Calculated properties

* CoRuMgGe [F-43m]: PBEsol electronic density of states near the Fermi level (within about 0.2 eV) 0.613 states/eV per atom, average band velocity magnitude at EF 4.124 10⁵ m/s, modulus of rigidity (Hill average) 86.42 GPa, aggregate Young's modulus Y (VRH) 223.8 GPa, elastic stiffness coefficient c11 291.4 GPa, elastic stiffness coefficient c12 127.0 GPa
* Co2RhNb2 [P4/mbm], (100) surface, 10.1 Å slab: HSEsol electronic density of states near the Fermi level (within about 0.2 eV) 0.581 states/eV per atom
* AuNiY [P2_1/c], (001) surface, 6.8 Å slab: HSE06 electronic density of states near the Fermi level (within about 0.2 eV) 0.441 states/eV per atom
* Mg3Ga [P-6m2], (11-20) surface, 7.9 Å film: HSE06 (remark: doubtful) electronic density of states near the Fermi level (within about 0.2 eV) 0.304 states/eV per atom
* LaSc5Zn4, (101) film, about 10 Å thick (on the ordered crystal's own axes): HISS electronic density of states near the Fermi level (within about 0.2 eV) 0.653 states/eV per atom
* PtRh [R-3m], (10-11) surface, 4.7 Å slab: WC electronic density of states near the Fermi level (within about 0.2 eV) 1.907 states/eV per atom
* InY5Se4 [I4/m], (110) surface, 12.9 Å slab: BLYP electronic density of states near the Fermi level (within about 0.2 eV) 0.397 states/eV per atom
* Al5Pd2Ba [Immm], (010) surface, 11.0 Å slab: PBEsol electronic density of states near the Fermi level (within about 0.2 eV) 0.519 states/eV per atom
* V4SbSe8 [F-43m], (001) surface, 5.1 Å slab: HSE06 electronic density of states near the Fermi level (within about 0.2 eV) 0.114 states/eV per atom, degree of spin polarisation around EF 28.12 %, largest atomic spin magnetic moment 2.008 Bohr magnetons
* ZnZr2C [Cmcm]: AM05 electronic density of states near the Fermi level (within about 0.2 eV) 0.468 states/eV per atom
* AgPd5Ca6 [Cmmm], (010) surface, 7.4 Å slab: HSE06 (remark: doubtful) electronic density of states near the Fermi level (within about 0.2 eV) 0.302 states/eV per atom
* TiZrSb2 [P2_1], (001) surface, 11.0 Å slab: LDA electronic density of states near the Fermi level (within about 0.2 eV) 0.688 states/eV per atom
* InBaGe [P3m1], (11-20) surface, 6.8 Å slab: mBEEF electronic density of states near the Fermi level (within about 0.2 eV) 0.448 states/eV per atom
* RuCoNiAl, (100) film, about 7 Å thick, with Pt for the outermost Al: HSE06 electronic density of states near the Fermi level (within about 0.2 eV) 0.271 states/eV per atom, degree of spin polarisation around EF -21.27 %, largest atomic spin magnetic moment 2.243 Bohr magnetons
* RuO2 [P4_2/mnm], (100) surface, 6.7 Å slab: LDA electronic density of states near the Fermi level (within about 0.2 eV) 0.724 states/eV per atom
* Zn3PtY3Si2, (10-10)-cut slab, ~12 Å thick, indexed on the ordered crystal's axes, outermost Y replaced by La: HSE12 electronic density of states near the Fermi level (within about 0.2 eV) 0.351 states/eV per atom
* ZnCu2Au [Pmmm], (110) surface, 8.7 Å slab: r²SCAN+SOC electronic density of states near the Fermi level (within about 0.2 eV) 0.312 states/eV per atom
* GaNiMgSr [R3m], (11-20) surface, 8.5 Å slab: r2SCAN electronic density of states near the Fermi level (within about 0.2 eV) 0.674 states/eV per atom
* Zr2Hf2N3 [C2/m], (001) surface, 10.8 Å slab: r2SCAN electronic density of states near the Fermi level (within about 0.2 eV) 0.429 states/eV per atom
* Pt2GaSi [P21/m], (001) surface, 12.5 Å film: WC electronic density of states near the Fermi level (within about 0.2 eV) 0.319 states/eV per atom
* Al5Ga [P-6m2], (11-20) surface, 8.5 Å slab: HSE06 (remark: doubtful) electronic density of states near the Fermi level (within about 0.2 eV) 0.294 states/eV per atom
* Al4Ni4CoTi [Cm]: r²SCAN+rVV10 electronic density of states near the Fermi level (within about 0.2 eV) 0.453 states/eV per atom
* WTaSi4 [P4/mmm], (110) surface, 4.6 Å slab: PBEsol electronic density of states near the Fermi level (within about 0.2 eV) 0.679 states/eV per atom
* InZnAu4Sr, (100)-cut slab, around 7 angstroms thick, outermost gold swapped out for silver: HISS electronic density of states near the Fermi level (within about 0.2 eV) 0.290 states/eV per atom
* Ni2CoTiSi2 [P2_1/m], (100) surface, 11.4 Å slab: LDA electronic density of states near the Fermi level (within about 0.2 eV) 0.798 states/eV per atom
* AgCu4Al2, (100) film, about 8 Å thick (on the ordered crystal's own axes), with Ir for the outermost Ag: optB88-vdW electronic density of states near the Fermi level (within about 0.2 eV) 0.391 states/eV per atom
* NiLaSi2, (11-20)-cut slab, film thickness ~8 Å, plane indexed on the ordered lattice: HISS electronic density of states near the Fermi level (within about 0.2 eV) 0.235 states/eV per atom
* ZrHf3CN2 [R3m], (11-20) surface, 8.0 Å slab: PBEsol electronic density of states near the Fermi level (within about 0.2 eV) 0.573 states/eV per atom
* La6NSe3S2 [C2/m], (010) surface, 6.1 Å slab: BEEF-vdW electronic density of states near the Fermi level (within about 0.2 eV) 0.757 states/eV per atom
* Ti4CuBi2 [I4/mcm], (101) surface, 4.4 Å film: PBEsol electronic density of states near the Fermi level (within about 0.2 eV) 1.533 states/eV per atom
* La5Ca [P4/mmm]: r²SCAN+SOC electronic density of states near the Fermi level (within about 0.2 eV) 1.484 states/eV per atom
* Zr2Hf3N4 [C2/m], (110) surface, 12.1 Å slab: TM electronic density of states near the Fermi level (within about 0.2 eV) 0.511 states/eV per atom